Computed values

Within ωB97X-D3(BJ), the gas-phase abstraction Ti(CH3CH(CH3)O)4 + OH → Ti(CH3CH(CH3)O)3(CH3C(CH3)O) + H2O is found to have a charge on Ti in the first product from Hirshfeld population analysis of 0.59 e, an O–H internuclear separation for the new bond in the second-listed product of 0.96 Å, a Mayer bond order of the new O-H bond in the second product of 1.00 and a Hirshfeld charge on O in the second product of -0.33 e.